At the r2SCAN molecular dynamics level, a recoil event initiated on the nitrogen sublattice of GaN (space group P63mc) (wurtzite structure, bonded to 4 Ga, 192-atom cell at 0 K, kicked along [0.45 -1 0.55 0.56], 32° from pointing at a bonded neighbour, on a line that passes 1.0 Å from the Ga atom 1.6 Å ahead, one trajectory after a recoil of 15.7 eV) shows a PKA kinetic energy at t = 294.04 fs of 0.09 eV and a PKA kinetic energy at t = 439.57 fs of 0.02 eV.

According to r2SCAN molecular dynamics, a recoil event initiated on the gallium sublattice of ordered In0.5Ga0.5As (CuAu-ordered zinc blende structure, bonded to 4 As, 144-atom cell at 0 K, kicked along [0.79 -1 -0.08], 30° from pointing at a bonded neighbour, on a line that passes 0.6 Å from the Ga atom 4.1 Å ahead, one trajectory after a recoil of 13.1 eV) has a PKA kinetic energy at t = 6.77 fs of 12.29 eV, a PKA kinetic energy at t = 8.7 fs of 11.71 eV, a PKA kinetic energy at t = 12.72 fs of 9.96 eV, a PKA kinetic energy at t = 17.13 fs of 7.68 eV, a PKA kinetic energy at t = 27.78 fs of 5.56 eV and a PKA kinetic energy at t = 39.45 fs of 4.94 eV.

At the r2SCAN molecular dynamics level, a recoil event initiated on the oxygen sublattice of InGaZnO4 (layered, Ga/Zn-ordered structure, axes b < a < c, bonded to 1 Ga and 3 In, 182-atom cell at 0 K, kicked along [-0.05 1 0.05], 39° from pointing at a bonded neighbour, on a line that passes 0.5 Å from the O atom 3.3 Å ahead, one trajectory after a recoil of 15.7 eV) (remark: may be off, as a trajectory didn't conserve energy well) shows a PKA kinetic energy at t = 314.46 fs of 0.01 eV.